DFT results

α-alumina, Be<sub>Al</sub>, charge +1, C1 but nearly C3 symmetry, local vibrational mode: the 2nd highest of 2 by r2SCAN (remark: its lab check passed, but had no case like this; may lie within the host's longitudinal optical band) => harmonic wavenumber 895 cm^-1, harmonic wavenumber after ¹⁶O → ¹⁸O isotopic substitution of one oxygen atom 1.60 Å from the defect's beryllium 889 cm^-1
clean Si(001)-(2×1), reaction Si2H6(g) → Si2H5* + H* (dissociative adsorption) at the two atoms of one dimer (bare Si and bare Si), lateral cell area of 2.36 nm² by r²SCAN+rVV10 (remark: this method missed its lab check on barriers) => activation energy from the adsorbed state 0.17 eV, transition-state energy relative to the separated reactants -0.46 eV, ΔE‡_rev 2.08 eV, overall barrier height, largest energy difference between any state and a later, higher one 0.17 eV
gaseous GeClI, name: chloroiodogermylene by ωB97M-V//ωB97X-D3(BJ) => ΔE<sub>relax</sub> (cation, neutral geometry → cation geometry) -0.18 eV, ΔE for anion relaxation from the neutral equilibrium structure -0.27 eV
CuAu-ordered GaAlAs<sub>2</sub> (P-4m2), Na<sub>Ga</sub>, alloy with an ordered atomic arrangement by DD-RSH-CAM => highest stable charge state 0.00 e, lowest stable net charge -2 e